Q: What does PBEsol give for trigonal Al2GaPAs2 (11-20) in #156 (slab thickness = 7.9 Å)?
A: The E_vac − E_CBM is 4.3 eV.

Task: estimate the PET-MAD-S 1.6 (machine-learned potential) result for the (11-20) surface of ScAlN2 in P3m1 (5.0 Å film).
Answer: surface energy γ 1.8 J/m²